We ran r2SCAN on GaIr<sub>2</sub>Sn<sub>3</sub>Sr<sub>2</sub> (Cm) and found that its electronic DOS at the Fermi energy is 0.47 per eV per atom.

When Ba<sub>6</sub>PPt<sub>2</sub> (C2/m) is calculated with r2SCAN+rVV10, the electronic DOS at the Fermi energy is 0.45 per eV per atom.

When Sc2HfFe (Pnma) is calculated with r2SCAN, the electronic DOS at the Fermi energy is 0.74 per eV per atom.

We ran r2SCAN on Ir<sub>5</sub>Si<sub>2</sub>Y (Immm) and found that its electronic DOS at the Fermi energy is 0.70 per eV per atom.

We ran r2SCAN on Ir<sub>4</sub>Ni<sub>4</sub>Rh<sub>3</sub> (Immm) and found that its electronic DOS at the Fermi energy is 1.08 per eV per atom.

We ran r2SCAN on Al<sub>5</sub>CaY<sub>4</sub> (P4/mmm) and found that its electronic DOS at the Fermi energy is 0.40 per eV per atom.

We ran r2SCAN on Al<sub>4</sub>Ga<sub>3</sub>V<sub>2</sub> (C2/m) and found that its electronic DOS at the Fermi energy is 0.36 per eV per atom.

When Fe<sub>4</sub>Ge<sub>2</sub>Y (P4<sub>2</sub>/mnm) is calculated with r2SCAN, the electronic DOS at the Fermi energy is 0.50 per eV per atom.